First-principles data

crystal  symmetry  case  experiment  method  remark  electron affinity [eV]
LiTaO$_{3}$  Cmcm, #63  (1 0 0) surface plane, 6.6 Å film  -  DFT-LDA  -  3.95
CuGaS2  P3m1  (11-20) surface, 5.7 Å film  -  DFT (PBE)  -  4.33
MgCdSe$_{2}$  Pmn2$_{1}$, #31  (0 1 0) surface plane, 8.5 Å film  -  DFT (PBEsol)  -  4.05
B2NP  R3m  (11-20) surface, 7.3 Å film  -  HSE06 hybrid DFT  -  4.44
1T-SnSSe  -  ultrathin sheet, 5 layers  -  vdW-DF2  doubtful  6.05
A-type La$_{2}$O$_{3}$  -  (0001) surface plane, 18.6 Å film  La2O3 (P-3m1): electron affinity 1.9 eV  r²SCAN+rVV10  -  1.49
Lu2Si2O7  C2/m  (110) surface, 10.6 Å film  -  revPBE  -  1.94
Ga$_{2}$AlSb$_{3}$  I$\bar{4}$m2, #119  (1 0 0) surface plane, 4.4 Å film  -  HSE06@PBE  -  3.68
KAgBr2  P-3m1  (10-10) surface, 7.3 Å film  -  HSE06@PBE  -  2.84
M-YTaO$_{4}$  C2/c, #15  (0 1 0) surface plane, 16.6 Å film  -  DFT (PBEsol)  -  3.52
CuPt-ordered InGaSb$_{2}$  -  (11$\bar{2}$0) surface plane, 4.5 Å film  -  r2SCAN meta-GGA  -  3.78
InGaNAs  -  slab model of the (11$\bar{2}$0) surface, about 7 Å thick (on the ordered crystal's own axes), with Sb for the outermost As  -  r2SCAN meta-GGA  -  4.40